HSE06 run on elemental silicon-I, substitutional Zn paired with interstitial F, charge 0, spin 1/2, about Cs symmetry, nucleus: Si with 3 Si at 2.32 to 2.34 Å and 1 Zn at 2.51 Å, with the most spin (remark: the isotropic part lacks core polarization) finished: principal ²⁹Si hyperfine value (smallest in size) = -46.2 MHz, principal ²⁹Si hyperfine value (middle in size) = -47.0 MHz, principal ²⁹Si hyperfine value (largest in size) = -180 MHz
HSE06 run on 4H-carborundum (#186), interstitial B, 4H polytype, charge 0, spin 1/2, about Cs symmetry, nucleus: Si with 3 C at 1.86 to 1.87 Å and 1 B at 1.87 Å, 2.88 Å from the atom with the most spin (remark: this charge is never the stable one; the isotropic part lacks core polarization) finished: principal ²⁹Si hyperfine value (smallest in size) = -117 MHz, principal ²⁹Si hyperfine value (middle in size) = -117 MHz, principal ²⁹Si hyperfine value (largest in size) = -157 MHz
HSE06 run on alpha-quartz silicon(IV) oxide, Fe on the Si site, charge +1, spin 3/2, about C2 symmetry, nucleus: Si with 4 O at 1.60 to 1.69 Å, 3.13 Å from the atom with the most spin, mean of 2 alike (remark: the isotropic part lacks core polarization) finished: principal ²⁹Si hyperfine value (smallest in size) = -5.47 MHz, principal ²⁹Si hyperfine value (middle in size) = -5.60 MHz, principal ²⁹Si hyperfine value (largest in size) = -8.17 MHz
HSE06 run on β-trisilicon tetranitride, Sb on the N site, charge -1, spin 1/2, on the N site with 3 Si at a mean 1.74 Å, about Cs symmetry, nucleus: Si with 4 N at 1.73 to 1.74 Å, 4.59 Å from the atom with the most spin (remark: this charge is never the stable one; the isotropic part lacks core polarization) finished: principal ²⁹Si hyperfine value (smallest in size) = -52.7 MHz, principal ²⁹Si hyperfine value (middle in size) = -53.0 MHz, principal ²⁹Si hyperfine value (largest in size) = -63.0 MHz